Simulation summary

RPBE run on single Mn adatom at a triangular-microfacet step edge (B step) on the (111) face of Rh finished: energy change for attachment to the step from the lower terrace, relative to the terrace site = -0.621 eV
HSE06 run on an O vacancy with added NH near the interface of nitrided SiO2 on the polar faces of 4H-SiC, 0.9 Å into the amorphous SiO2 from interface 1, the Si face, (0001), of 4H-SiC against nitrided SiO2 (remark: one site in one model; the passivant doesn't stay bonded at the defect) finished: net spin magnetic moment in charge state -2 = 0.00 Bohr magnetons
HSE06 on r2SCAN geometries run on amorphous mixed oxide of indium, gallium and zinc in the atomic proportions 1:1:2, H atom (neighbours Ga at 1.72 Å (which has 5 O), Zn at 2.18 Å (4 O), In at 2.18 Å (5 O); nearest O at 2.41 and 2.42 Å) at interstitial H (charge -1; as H on metal; nearest metals Ga at 1.7 Å, Zn at 2.2 Å, In at 2.2 Å, Zn at 2.8 Å and In at 3.1 Å) (remark: such values missed their lab check, which had only other elements; a learned potential made the glass; usually not the lowest form at this charge) finished: nuclear quadrupole coupling constant C_Q of ²H = 0.033 MHz, ηQ = 0.72
BEEF-vdW on rescaled rev-vdW-DF2 geometries run on Zn in place of one Al atom in the top plane of the Al/Ru-terminated RuAl(110) surface (remark: the same calculation in rev-vdW-DF2 missed its lab check on pure metals) finished: ΔE_sub (Zn from Zn(s), Al to Al(s)) = 1.10 eV, E_seg (vs. equivalent site 4.2 Å deep, negative when this site is preferred) = -0.57 eV
rev-vdW-DF2//r2SCAN+rVV10 run on bare rutile SnO2(110) after adsorption of 3.1 H per nm², reaction H(g) → H(surface), cell area 1.29 nm² (remark: not checked against measurements; a rebuilt layer, which a real surface needn't reach; electrons probably enter the slab's conduction band, so it's sensitive to the cell and method; sensitive to the slab's thickness) finished: mean reaction energy between zero coverage and this coverage = -3.52 eV
PBE0-D3(BJ)//ωB97X-D3(BJ) run on formation of Ta(CH3O)4(HCHO) and HF from Ta(CH3O)5 and a free F atom via gas-phase abstraction (remark: the same calculation in ωB97M-V missed its lab check on activation energies; the saddle lies below the separated products) finished: enthalpic barrier at 298 K from infinitely separated reactants along the doublet reaction path = -196.4 kJ/mol
HSE06 run on zinc-blende ZnS in F-43m, Sr on Zn's site finished: most positive stable charge state = 1 e, lowest stable charge state = 0.00 e
r2SCAN run on amorphous In-Ga-Zn oxide (In:Ga:Zn = 10:1:1), O atom (neighbours Ga at 1.81 Å (which has 4 O), Zn at 1.88 Å (4 O), In at 2.15 Å (5 O); 3.6 Å from the defect) at an O vacancy (charge 0; the missing O was bonded to 2 In and 1 Ga; nearest metals In at 1.7 Å, Ga at 1.8 Å, In at 2.6 Å, Zn at 3.7 Å and Ga at 3.8 Å) (remark: not checked against measurements; a learned potential made the glass; with the core hole its sign may differ) finished: initial-state O 1s core-level binding energy shift relative to the O average in the defect-free film = 0.08 eV, O 1s binding energy shift without final-state effects, relative to the same atom in the absence of the defect = -0.36 eV
r2SCAN+rVV10 run on H-terminated Si(100)-(2×1) (one H per dimer atom), gain peak (mostly the antisymmetric C-H stretch of CH3 bonded to O; the lower in wavenumber of 2 such) in the infrared difference spectrum (after less before, reacting groups only, field normal to the surface, 20 cm-1 line width) of the step Si-H* + SiPh(OMe)3 → Si-SiPh(OMe)2* + MeOH, simulation cell of 1.2 nm² (remark: the product may have lower forms) finished: harmonic normal-mode frequency = 3045 cm-1
r2SCAN+rVV10//rev-vdW-DF2 run on reaction 5 TaF5(g) + 10.16 SiHCl3(g) + 11.97 H2(g) → Ta5Si3(s) + 60/17 SiF4(g) + 3.627 SiHF3(g) + 518/17 HCl(g) (remark: this method missed its lab check, putting depositions too far uphill) finished: electronic energy change of the reaction, ΔE = 13.28 eV, Gibbs free energy change at 200 °C for gaseous reactants and products each at 1 bar = 6.91 eV, Gibbs free energy change at 300 °C for gaseous reactants and products each at 1 bar = 5.56 eV, Gibbs free energy change at 400 °C for gaseous reactants and products each at 1 bar = 4.23 eV
PW6B95-D3(BJ)//ωB97X-D3(BJ) run on reaction SiH2I2(g) + Si2Cl6(g) → SiHI2SiCl3(g) + SiHCl3(g) (remark: not checked against measurements) finished: enthalpy barrier at 298 K with respect to the free reactants on the singlet potential energy surface = 241.3 kJ/mol
r2SCAN+rVV10//rev-vdW-DF2 run on reaction TiI4(g) + 3/2 Si2H6(g) → TiSi2(s) + SiI4(g) + 9/2 H2(g) (remark: this method missed its lab check, putting depositions too far uphill) finished: electronic energy change of the reaction, ΔE = -0.21 eV, Gibbs free energy change at 200 °C for gaseous reactants and products each at 1 bar = -1.63 eV, Gibbs free energy change at 300 °C for gaseous reactants and products each at 1 bar = -1.89 eV, Gibbs free energy change at 400 °C for gaseous reactants and products each at 1 bar = -2.16 eV
r2SCAN ΔSCF on r2SCAN+rVV10 geometries run on hydroxylated α-Al2O3(0001) surface with 15.3 bridging OH groups per nm², O atom (in a molecule with no bond to the surface; bonded to C and Si; one of 4 alike) of intact adsorbed Si(OEt)4, adsorbed at a surface density of 0.73 × 10¹⁴ per cm² (remark: not checked against measurements) finished: ΔEB(O 1s) relative to O bound to C and Si in gaseous Si(OC₂H₅)₄ = -0.53 eV, initial-state part of the O 1s shift (relative to O bonded to C and Si in gaseous Si(OEt)4) = 0.22 eV, final-state (screening) part of the O 1s shift (relative to O bonded to C and Si in gaseous Si(OEt)4) = -0.75 eV
ωB97M-V/SMD//B3LYP-D4 run on In-P bond breaking by H2O, with assistance from NH3, in the water-solvated In(OH)2(H2O)-PH2 cluster model of InP, 3 more waters included explicitly, 1 mol dm⁻³ etchant, proceeds by hydrolysis (remark: this method missed its lab check; the change with temperature is unreliable; the metal has fewer neighbors than in many solids, so may react far more easily than its film; the metal may hold too few waters; ωB97M-V's barriers on metals are below measured ones) finished: log10(k_Eyring/s⁻¹) per bond at 80 °C with 1 mol/L etchant = -2.1
r2SCAN run on amorphous mixed oxide of indium, gallium and zinc in the atomic proportions 2:1:2, O atom (bonded to 2 Ga and 2 Zn; 3.41 Å from the defect) at an O vacancy holding one H (charge +1; as H on metal; the missing O was bonded to 1 In and 3 Zn; nearest metals Zn at 1.9 Å, Zn at 2.3 Å, Zn at 2.5 Å, In at 2.8 Å and Zn at 3.8 Å) (remark: not checked against measurements; a learned potential made the glass; without the cell's charged background, about 0.2 eV higher per unit of positive charge; with the core hole its sign may differ) finished: initial-state O 1s core-level binding energy shift relative to the O average in the defect-free film = -0.45 eV, O 1s binding energy shift without final-state effects, relative to the same atom in the absence of the defect = -0.05 eV
rev-vdW-DF2 run on the reaction Si2H6* → SiH3SiH2* + H* on Mo(110) precovered with 3.6 Br per nm², 1.12 nm² cell (remark: a reactant or product has no intact minimum; further bonds break past the saddle) finished: ΔE_ZPE‡ for the forward reaction = -0.05 eV